DFT results

[rev-vdW-DF2] conversion of surface-bound CH3CH2I to surface-bound CH3CHI and one H adatom on Ir(111) with acac preadsorbed at an areal density of 3.1 nm⁻², 1.61 nm² cell, acac: acetylacetonate (remark: this method missed its lab check on clean surfaces' barriers; the layer rearranges into a higher form than its reference, and a lower one may exist; the layer rearranges into a lower form than its reference; the layer has a lower arrangement that the search missed; the search may have missed a lower arrangement of the layer): reverse barrier referenced to the products adsorbed separately = 1.31 eV
[rev-vdW-DF2] dissociation CH3CH2I* → CH2CH2I* + H* on the Mo(110) surface precovered with 1.1 toluene molecules per nm², slab area 1.75 × 10⁻¹⁴ cm² per cell (remark: this method missed its lab check on clean surfaces' barriers; an adsorbed state may be short-lived; the path may rise further; only an estimate, as no saddle converged; further bonds break past the saddle; the top lies below the separated reactants or products): reverse barrier referenced to the products adsorbed separately = -0.01 eV
[RPBE//rev-vdW-DF2] the reaction IrF* → Ir* + F* on Si-terminated IrSi(011) (axes b < a < c) precovered with 5.1 F per nm², 1.57 nm² cell (remark: the surface itself rearranges; the layer rearranges into a higher form than its reference, and a lower one may exist; an adsorbed state may be short-lived): reverse barrier referenced to the products adsorbed separately = 0.37 eV